{"formula": "orthorhombic CuHfTiBi₃", "sg": "Pmm2, #25", "case": "applied [001]–[100] shear of +2.25%", "xc": "DFT (PBEsol)", "electronic density of states near the Fermi level (within about 0.2 eV) [states/eV per atom]": 0.706, "total energy per atom referenced to zero strain [meV per atom]": 1.075, "shear stress σ_s [GPa]": 0.701}
{"formula": "cubic Pd", "sg": "Fm3̄m, #225", "case": "uniaxial strain ε = +1% along [111]", "xc": "DFT-LDA", "electronic density of states near the Fermi level (within about 0.2 eV) [states/eV per atom]": 2.147, "average v_F [10⁵ m/s]": 2.970}
{"formula": "tetragonal AuBiO₂", "sg": "P4mm, #99", "xc": "DFT-LDA", "remark": "doubtful", "electronic density of states near the Fermi level (within about 0.2 eV) [states/eV per atom]": 0.130}
{"formula": "Zr3ScN", "sg": "Cmcm", "xc": "DFT (PBE)", "electronic density of states near the Fermi level (within about 0.2 eV) [states/eV per atom]": 0.654}
{"formula": "Mn3Co3Al2N2", "sg": "Pmmm", "xc": "DFT (PBEsol)", "electronic density of states near the Fermi level (within about 0.2 eV) [states/eV per atom]": 0.787, "spin polarization P close to the Fermi level [%]": -5.72, "largest on-site spin moment [μ_B]": 0.786}
{"formula": "orthorhombic CaZn₂Cu₃", "sg": "Cmmm, #65", "case": "uniaxial strain ε = -3% along [100]", "xc": "DFT (r2SCAN)", "remark": "doubtful: the k-mesh, or the interpolation on it, may be too coarse", "electronic density of states near the Fermi level (within about 0.2 eV) [states/eV per atom]": 0.447}
{"formula": "perovskite Ti₃AlC", "xc": "DFT (PBE)", "electronic density of states near the Fermi level (within about 0.2 eV) [states/eV per atom]": 0.609}
{"formula": "orthorhombic FeNiB", "sg": "Ima2, #46", "case": "4 GPa", "xc": "DFT (PBEsol)", "electronic density of states near the Fermi level (within about 0.2 eV) [states/eV per atom]": 0.786, "spin polarization P close to the Fermi level [%]": -33.17, "largest on-site spin moment [μ_B]": 1.783}